First-principles data

Compound & System & Method & Remark & Bader charge of Ir (ground state) [e] & Bader charge of Ir (with the core hole, counting its charge) [e] \\
\hline
0.25 ML O(fcc)/Ir(111)-(2×2) & surface Ir atom (bonded to 9 Ir, and to F of the adsorbate; 1.2 Å below the adsorbate-free surface's top heavy atom) beside intact adsorbed ClF3, adsorption density 0.98 nm⁻² & r2SCAN on r2SCAN+rVV10 geometries & partly dissociated, with a bond stretched by over 18%; at best metastable, as a reacted form is lower & 0.22 & 0.05 \\